| Formula | Symmetry | System | Theory | Result |
|---|---|---|---|---|
| tungsten platinum molybdenum sulfide WPtMo2S8 | P-6m2 | - | rVV10 | density of states within about 0.4 eV of the Fermi level 0.255 states/eV per atom; shear modulus (Hill average) 27.93 GPa; Young's modulus (Hill average) 71.06 GPa; elastic constant C11 165.8 GPa; elastic constant C12 54.59 GPa; elastic constant C13 15.78 GPa |
| intermetallic Zr4Mo4Al3Ga | Amm2 | +2.4% isotropic strain within the (001) plane | mBEEF | density of states within about 0.4 eV of the Fermi level 0.538 states/eV per atom; mean in-plane stress, positive in tension 6.812 GPa |